DFT results

1. the gas-phase ligand exchange TiHCl3 + SiH4 → TiH2Cl2 + SiH3Cl: ωB97X-D3(BJ) bond length r(Ti–Cl) (reactant 1, reacting bond) 2.16 Å, MBO(Ti–Cl) for the reacting bond in the first reactant 1.17, Hirshfeld charge of Ti in the first reactant 0.44 e, r(Si-H) for the reacting bond of reactant 2 1.48 Å, second-reactant Mayer bond order for the Si–H bond that undergoes reaction 0.96, Hirshfeld charge at the Si center of the second reactant 0.29 e